With RPBE//rev-vdW-DF2, we obtain for the reaction HCHO* → HCO* + H* on Mo(110) precovered with 1.7 C6H6 per nm² (1.75 nm² cell) (remark: the clean surface's cell may differ in width) a difference in gas-referenced transition-state energy between the covered and clean surfaces (covered − clean) of 0.12 eV.